Simulation summary

compound; functional; remark; result
film of B1 potassium iodide (110) on tetragonal copper indium diselenide (110); r²SCAN+rVV10; -; "work per unit area to separate the interface into two free surfaces 0.275 J m-2; minimum interfacial distance 2.96 angstrom; interface dipole -1.29 eV"
Fm-3m TiN(100) on Fm-3m NaI(100), fit 2; r²SCAN+rVV10; this method failed a lab check: work of separation; work per unit area to separate the interface into two free surfaces 0.334 J m-2
film of C11b TaNi2(001) on cubic ZrRh3(100); r²SCAN+rVV10; -; "work per unit area to separate the interface into two free surfaces 4.55 J m-2; minimum interfacial distance 2.34 angstrom; work function of TaNi2 minus that of ZrRh3 0.405 eV"
film of trigonal calcium metaantimonate (10-11) on cubic germanium(111); r²SCAN+rVV10; -; "work per unit area to separate the interface into two free surfaces 1.52 J m-2; minimum interfacial distance 1.77 angstrom; interface dipole 0.402 eV"
film of ε-Ni3N(10-11) on hexagonal indium nitride (10-10); r²SCAN+rVV10; this method failed a lab check: work of separation; work per unit area to separate the interface into two free surfaces 2.90 J m-2
P4/mmm TiAl(001) on Pnma Cd2GeAs4(001), fit 2; r²SCAN+rVV10; this method failed a lab check: work of separation; work per unit area to separate the interface into two free surfaces 3.23 J m-2
film of hexagonal niobium diselenide (0001) on tetragonal molybdenum disilicide (110); r²SCAN+rVV10; -; "work per unit area to separate the interface into two free surfaces 1.29 J m-2; minimum interfacial distance 2.48 angstrom; work function of NbSe2 minus that of MoSi2 1.56 eV"
film of hexagonal Ru2B3(10-12) on rhombohedral bismuth(01-12); r²SCAN+rVV10; -; "work per unit area to separate the interface into two free surfaces 1.84 J m-2; minimum interfacial distance 2.42 angstrom; work function of Ru2B3 minus that of Bi 0.725 eV"
film of cubic indium arsenide (110) on cubic Ca3SnO(110); r²SCAN+rVV10; -; "work per unit area to separate the interface into two free surfaces 1.05 J m-2; minimum interfacial distance 2.69 angstrom; interface dipole 2.25 eV"
film of tetragonal copper dialuminide (211) on cubic erbium antimonide (100); r²SCAN+rVV10; -; "work per unit area to separate the interface into two free surfaces 1.32 J m-2; minimum interfacial distance 2.58 angstrom; work function of CuAl2 minus that of ErSb 0.0822 eV"
film of orthorhombic scandium monosilicide (001) on cubic Mo3Ge(100); r²SCAN+rVV10; -; "work per unit area to separate the interface into two free surfaces 3.83 J m-2; minimum interfacial distance 2.36 angstrom; work function of ScSi minus that of Mo3Ge -0.387 eV"
R-3m Bi(0001) on R-3m Bi2Te3(0001); r²SCAN+rVV10; this method failed a lab check: work of separation; work per unit area to separate the interface into two free surfaces 0.425 J m-2
film of antifluorite diiridium phosphide (110) on tetragonal lead titanate (100); r²SCAN+rVV10; this method failed a lab check: work of separation; work per unit area to separate the interface into two free surfaces 1.18 J m-2
film of orthorhombic Ge2ON2(110) on cubic aluminum phosphide (110); r²SCAN+rVV10; -; "work per unit area to separate the interface into two free surfaces 1.50 J m-2; minimum interfacial distance 1.74 angstrom; interface dipole -0.0638 eV"
film of rhombohedral strontium nitride bromide (10-14) on rhombohedral strontium nitride iodide (10-14); r²SCAN+rVV10; -; "work per unit area to separate the interface into two free surfaces 1.01 J m-2; minimum interfacial distance 2.61 angstrom; interface dipole -0.353 eV"
film of trirutile magnesium antimonate (001) on cubic barium sulfide (100), coincidence cell 2; r²SCAN+rVV10; -; "work per unit area to separate the interface into two free surfaces 1.91 J m-2; minimum interfacial distance 2.58 angstrom; interface dipole 2.76 eV"